Calculations on C₁₂H₁₂CoN₁₀O₁₀S₂ in #2 with r²SCAN+rVV10 yield a magnitude of the S quadrupole coupling constant of 12.5 MHz and a max. NQR freq. (S) of 6.47 MHz.

With r²SCAN+rVV10, we obtain for LaGdH₂I₄ in #187 a magnitude of the Gd quadrupole coupling constant of 182 MHz and a max. NQR freq. (Gd) of 91.2 MHz.

With r2SCAN, we obtain for ScIrZn2 in Pmmn a magnitude of the Zn quadrupole coupling constant of 8.86 MHz and a max. NQR freq. (Zn) of 2.47 MHz.

With r²SCAN+rVV10, we obtain for Rb2NaInBi2 in Ibam a magnitude of the Na quadrupole coupling constant of 1.35 MHz, a max. NQR freq. (Na) of 0.690 MHz, a principal EFG component V_zz at the In site of 2.75 ×10²¹ V/m², an EFG asymmetry (In) of 0.18, a magnitude of the In quadrupole coupling constant of 51.3 MHz and a max. NQR freq. (In) of 8.53 MHz.

With r²SCAN+rVV10, we obtain for ordered K₀.₅Li₀.₅Br in #63 a magnitude of the Li quadrupole coupling constant of 0.037 MHz and a max. NQR freq. (Li) of 0.021 MHz.

Calculations on V5B2S in I4/mcm with r2SCAN yield a magnitude of the S quadrupole coupling constant of 5.56 MHz and a max. NQR freq. (S) of 2.78 MHz.

With r²SCAN+U, we obtain for CuCr2O4 in I41/amd a magnitude of the Cr quadrupole coupling constant of 5.13 MHz, a max. NQR freq. (Cr) of 2.65 MHz, a principal EFG component V_zz at the O site of 2.79 ×10²¹ V/m², an EFG asymmetry (O) of 0.31, a magnitude of the O quadrupole coupling constant of 1.73 MHz and a max. NQR freq. (O) of 0.509 MHz.

With r2SCAN, we obtain for InAs3 in R-3m a magnitude of the As quadrupole coupling constant of 88.7 MHz and a max. NQR freq. (As) of 47.3 MHz.